DFT results

crystal; space group; functional; remark; formation energy [eV/atom]
Hf3Pt2Au; P4/mmm; DFT-LDA; doubtful: it includes the strain energy of another functional's geometry; -0.79